Computed values

Compound & Symmetry & Theory & r2SCAN orbital moment on the atom with the largest magnetic moment [μ_B] \\
\hline
Co1 Ir2 Sb1 & I4/mmm & r²SCAN with spin-orbit coupling in second variation & 0.037 \\
B2 Fe4 Mn1 P1 & I4/mcm & r²SCAN with spin-orbit coupling in second variation & 0.011 \\
Hf2 Mn3 V1 & P6$_3$/mmc & r²SCAN with spin-orbit coupling in second variation & -0.009 \\
Hf2FeAl3 & P63/mmc & r²SCAN with spin-orbit coupling in second variation & 0.076 \\
Al1 Co4 La1 & Cmmm & r²SCAN with spin-orbit coupling in second variation & 0.078 \\
Co1 Cr2 Mn1 Te6 & P$\bar{3}$1m & r²SCAN with spin-orbit coupling in second variation & 0.029 \\
Co1 Cr4 Te8 & P$\bar{3}$m1 & r²SCAN with spin-orbit coupling in second variation & -0.002 \\
Co18 Ni1 Os1 Y4 & Imm2 & r²SCAN with spin-orbit coupling in second variation & 0.119 \\
Fe4C & I4/mmm & r²SCAN with spin-orbit coupling in second variation & 0.050 \\
Cr1 I1 Te1 & P2$_1$/m & r²SCAN with spin-orbit coupling in second variation & 0.027 \\
L10 iron palladium & - & r²SCAN with spin-orbit coupling in second variation & 0.055 \\
Co1 Ir1 & P4/mmm & r²SCAN with spin-orbit coupling in second variation & 0.061 \\